Calculated properties

amorphous InGaZnO_x (In/Ga/Zn molar ratio 3/1/1), In atom (neighbours O at 2.10, 2.11, 2.12, 2.17 and 2.27 Å; nearest metal Ga at 2.85 Å; 2.8 Å from the defect) at interstitial H (charge +1; as a hydroxyl; nearest metals Zn at 2.4 Å, In at 2.6 Å, In at 2.7 Å, In at 2.8 Å and In at 3.4 Å) / r²SCAN (remark: not checked against measurements; a learned potential made the glass; without the cell's charged background, about 0.2 eV higher per unit of positive charge; with the core hole its sign may differ) / initial-state indium 1s core-electron binding energy minus its mean value in the film without defects: 0.28 eV / In 1s binding energy shift in the initial-state approximation, relative to the same atom without the defect: 0.47 eV
h-boron nitride, O_N-O_N complex, at the measured lattice, charge 0, atom: O with 2 B at 1.36 to 1.40 Å, part of the defect / r²SCAN / O Bader charge q (ground state): -1.59 e
Ga diffusion along the Σ11 (113)[1-10] symmetric tilt grain boundary in fcc Ir / r²SCAN (remark: this method missed its lab check) / substitutional Ga energy relative to the most stable Ga site there: 0.00 eV / relative energy of the substitutional Ga–vacancy pair on Ir sites, referenced to the most stable Ga state there: 1.19 eV
free-standing (101) slab of tetragonal (P42/nmc) ZrO2 with 6 cation layers, indices referred to a 3.6 × 3.6 × 5.2 Å cell, clean surfaces, 1 Be substituting for Zr and 1 O vacancy per 45 Å² surface cell, dopants in the second cation layer from the surface / PBEsol on r2SCAN+rVV10 geometries (remark: the same calculation in r2SCAN+rVV10 missed its lab check; the doped film is only metastable; the doped film is only metastable with the dopants in the middle) / Be segregation energy relative to the film center, negative when favorable: -0.943 eV per Be
Si vacancy with added 2 H near the interface of amorphous SiO2 on amorphous InGaZnO4, in the amorphous SiO2, 1.8 Å away from interface 1 / HSE06 (remark: one site in one model; includes a wider rearrangement of the stack; an unsure charge correction; not checked against measurements) / total detachment energy of 2 H to free atoms at unchanged charge state -2: 9.12 eV / binding energy of 2 H relative to free atoms (positive = bound), with the Fermi level at the conduction band minimum of amorphous InGaZnO4: 8.62 eV
oxygen interstitial close to the amorphous Al2O3/amorphous InGaZnO4 interface, 0.5 Å into the amorphous InGaZnO4 from interface 2, bonded to 1 O + 1 Zn at charge +2, bonded to 1 Al + 2 In + 1 Zn at charge -2, Fermi level at the VBM of amorphous InGaZnO4, against O2 molecules / HSE06 (remark: one site in one model; not checked against measurements) / formation energy, charge state +1: -0.61 eV / formation energy, charge state 0: 1.00 eV
indium gallium oxide (amorphous, 1 In per 5 Ga), Ga atom (bonded to 4 O; 3.73 Å from the defect) at an O vacancy (charge 0; the missing O was bonded to 3 Ga; nearest metals Ga at 1.5 Å, Ga at 1.6 Å, Ga at 2.3 Å, In at 3.5 Å and Ga at 3.7 Å) / r²SCAN (remark: not checked against measurements; a learned potential made the glass; with the core hole its sign may differ) / initial-state gallium 1s core-electron binding energy minus its mean value in the film without defects: -0.32 eV / Ga 1s binding energy shift in the initial-state approximation, relative to the same atom without the defect: -0.12 eV
indium gallium oxide (amorphous, 1 In per 2 Ga), O atom (bonded to 2 In and 1 Ga; 3.08 Å from the defect) at an O vacancy with one H 3.6 Å away (charge -1; as H on metal; the missing O was bonded to 1 In and 2 Ga; the metals nearest to the vacant site are In at 1.5 Å, Ga at 1.7 Å, In at 2.5 Å, Ga at 3.0 Å and Ga at 3.3 Å) / r²SCAN (remark: not checked against measurements; a learned potential made the glass; metals trap two of the electrons, and in HSE06 such forms are almost never as stable as charge +1; without the cell's charged background, about 0.2 eV higher per unit of positive charge; with the core hole its sign may differ) / initial-state oxygen 1s core-electron binding energy minus its mean value in the film without defects: -0.56 eV / O 1s binding energy shift in the initial-state approximation, relative to the same atom without the defect: -0.39 eV
gallium(III) phosphide, Si_Ga-Te_P complex, charge 0, atom: Ga with 3 P at 2.33 to 2.35 Å and 1 Te at 2.61 Å, 2.6 Å from the defect / r2SCAN ΔSCF (remark: such values missed their lab check, which had only other elements; one k-point can split like atoms by about 0.3 eV) / Ga 2p core-level binding energy shift from the defect-free crystal: 0.10 eV / Ga 2p initial-state CLS vs. defect-free bulk: 0.14 eV / ΔEB(Ga 2p) due to final-state effects (vs. the pristine host): -0.04 eV
corundum (aluminum oxide), La_Al-Y_Al complex, charge +2, spin 1, about C1 symmetry, nucleus: La with 10 O at 2.14 to 2.97 Å, part of the defect, 4.21 Å from the atom with the most spin / DD-PBE0 on HSE06 geometries (remark: the isotropic part lacks core polarization) / ¹³⁹La Fermi contact hyperfine coupling: 84.4 MHz / anisotropic ¹³⁹La hyperfine coupling constant b (A∥ = a + 2b): 22.4 MHz
gaseous Se(NH2)(NHtBu), name: amido(tert-butylamido)selenium / binary-encounter-Bethe (BEB) theory on Hartree-Fock orbitals with an ωB97M-V threshold (remark: not checked against measurements) / total EI cross section (70 eV): 19.1 Å² / total EI cross section (100 eV): 18.5 Å² / total EI cross section (200 eV): 14.6 Å² / total EI cross section (500 eV): 8.54 Å² / total EI cross section (1000 eV): 5.16 Å²
Al-N bond breaking by HCl(aq) in AlN modeled as an Al(NH2)2(NH3)-NHAl(NH2)2(NH3) cluster, direct reaction with 1 M pre-associated etchant without forming an adduct, 3 extra explicit solvent waters / LC-ωPBE-D3(BJ)/SMD//B3LYP-D4 (remark: this method missed its lab check; the metal has fewer neighbors than in many solids, so may react far more easily than its film; the metal may hold too few waters; ωB97M-V's barriers on metals are below measured ones; forms with a further bridge, which can be much lower, were left out) / Gibbs free energy of activation ΔG‡ at 25 °C for the greatest climb from the reactants or any previously reached minimum: 105.6 kJ/mol / log10 k (Eyring, per bond, k in s⁻¹, 25 °C, 1 M preassociated etchant): -5.7